First-principles data

crystal & symmetry & method & magnetic moment per atom [μ_B/atom] \\
\hline
MgCdCoAs$_2$O$_8$ & P1 & hybrid DFT (HSE06) & 0.2 \\